First-principles data

Within r²SCAN, the Mn-Be compound MnBe2 (P6_3/mmc) is found to have a density of 4.32 g/cm3, an energy above the lowest-energy combination of other phases of -116 meV atom⁻¹, a cohesive energy (E_coh) of 3.85 eV atom⁻¹ and a DOS at EF of 0.19 per eV per atom. When it is measured, the density is 4.494 g/cm³ (X-ray density).

BaZn(BO3)F (P-6) was studied in r²SCAN, where its net magnetic moment μ equals 0.00 μ_B/atom.

Within r²SCAN, dichromium pentafluoride (C2/c) is found to have a net magnetic moment μ of 0.00 μ_B/atom.

Within r²SCAN, the (010) facet of samarium iridium germanide (Sm2Ir3Ge5) (Ibam) is found to have a surface energy of 1.18 J m⁻².

the Rh-Ga compound Rh3Ga (I4/mmm) was studied in r²SCAN, where its net magnetic moment μ equals 0.00 μ_B/atom.

Within r²SCAN, filled skutterudite CeFe4P12 is found to have a bulk modulus B0 of 169 GPa. Experimentally, it has a bulk modulus of 162 GPa (filled skutterudite, high-pressure X-ray diffraction).

rubidium telluride (RbTe4) (P2_1/c) was studied in r2SCAN+rVV10, where its density equals 5.09 g/cm3, its energy above the lowest-energy combination of other phases equals 15 meV atom⁻¹ and its cohesive energy (E_coh) equals 2.60 eV atom⁻¹.

Within GGA-PBEsol, platinum indium silicide (Pt5InSi) (P4/mmm) is found to have an elastic shear modulus of 77.5 GPa and a Young modulus of 209 GPa.

Al8As7P (F-43m) was studied in HSE06, where its volume equals 22.6 Å³/atom.

Sc2WC2 (C2/c) was studied in r²SCAN, where its bulk modulus B0 equals 158 GPa.

Within r²SCAN, aluminum tin oxide (Al4SnO8) (C2/m) is found to have a formation energy from the elements of -2.94 eV atom⁻¹.

Within AFQMC on the volume (with the RPA's size correction), Si3As4 (P-43m) is found to have a B0 (AFQMC) of 71.5 GPa, a volume from auxiliary-field quantum Monte Carlo of 21.31 Å³/atom and an auxiliary-field quantum Monte Carlo correction to the volume of -1.3 %.

Within r²SCAN, the Hf-Ti compound HfTi3 (P6_3/mmc) is found to have an elastic shear modulus of 53 GPa and a Young modulus of 138 GPa.

Within DD-r2SCANH with spin-orbit coupling, rubidium lithium lead oxide (RbLiPbO3) (Cmcm) is found to have a calculated band gap of 3.63 eV.

the Mn-Co compound Mn4Co3 (R-3) was studied in PBEsol+DMFT at 600 K with a fixed double counting, paramagnetic, where its DMFT spectral gap in the paramagnetic state equals 0.0 eV, its largest single-axis instantaneous local moment from dynamical mean-field theory equals 3.49 μ_B and its DMFT local moment m_loc on long timescales equals 3.27 μ_B.

LiCdPS4 (I-4) was studied in r²SCAN, where its calculated band gap equals 3.21 eV.